Simulation summary

Ir(CH2CHCH2)(CO)* → Ir(CO)* + CH2CHCH2* on Ir(111) by rev-vdW-DF2 → breaking Ir-C bond distance at the TS 2.79 angstrom, TS imaginary mode frequency with a frozen slab (absolute value) 38 1/cm, net Bader charge on the adsorbate in the activated complex -0.08 e, ZPE correction to the forward barrier -0.06 eV